clean (111) surface of copper, Cl atom (bonded to Ga) of intact adsorbed GaCl, adsorbed at an areal density of 1.14/nm²; r²SCAN on r²SCAN+rVV10 geometries; ground-state Bader charge of Cl: -0.55 e; Cl Bader charge (core-hole state, incl. hole charge): 0.04 e; Bader electrons gained by the adsorbate upon core-hole creation (overestimates the charge transfer): 0.76
Si₂N₂O (space group Cmc2₁), Si vacancy, charge -3, spin 1/2, about C1 symmetry, nucleus: Si with 1 O at 1.63 Å and 3 N at 1.65 to 1.74 Å, 1.65 Å from the atom with the most spin; r²SCAN on HSE06 geometries; local spin population from Voronoi analysis: 0.003 electrons
the reaction NO* → N* + O* on Si-terminated C54-TiSi2(111); harmonic transition-state theory on optB88-vdW//rev-vdW-DF2 (remark: the same calculation in rev-vdW-DF2 missed its lab check on barriers); log10 of the forward rate constant in s⁻¹ at 200 °C: 13.0; log10 of the forward rate constant in s⁻¹ at 300 °C: 13.1; log10 of the forward rate constant in s⁻¹ at 400 °C: 13.1; log10 of the backward rate constant in site⁻¹ s⁻¹ at 300 °C and unit coverages: -14.4
amorphous InGaZnO4 of low density (5.24 g/cm³), O atom (bonded to 2 In and 2 Zn; 3.61 Å from the defect) at an O vacancy holding two H (charge +2; as one H on metal and a hydroxyl; the missing O was bonded to 2 Ga and 2 Zn; nearest metals Ga at 1.8 Å, Ga at 1.9 Å, Zn at 2.6 Å, Zn at 3.4 Å and Zn at 3.6 Å); LAK on r²SCAN geometries (remark: such values missed their lab check; a learned potential made the glass; includes a lasting rearrangement of the glass); ¹⁷O quadrupolar coupling constant C_Q: -2.87 MHz